LiMg6Ga3 [P63mc, No. 186], wavelength: 300, thickness: 10 by DFT-PBEsol -> minimum plasma frequency over polarization directions 3.92 eV, ratio of the second-largest to the largest principal plasma energy 1, optical reflectance for 300 nm light 79 %, plasmonic quality factor −ε1/ε2 at 300 nm 2.52, L* value 91, a* (+ red, − green) 0.00
LiMoO2 [P-1] by r2SCAN's bands fitted to HSE06's (with spin-orbit coupling) -> Eg of the adopted band structure in HSE06 with spin-orbit interaction 1.81 eV
H4BN [Amm2, No. 38] by r2SCAN+rVV10 -> formation enthalpy -0.4 eV per atom
Na14Cu7Ti5Sn2O28 [C2/m, No. 12] by r2SCAN+U, with HSE06's ε∞ -> highest Γ-point phonon frequency including LO–TO splitting 678 cm^-1, static birefringence 2.56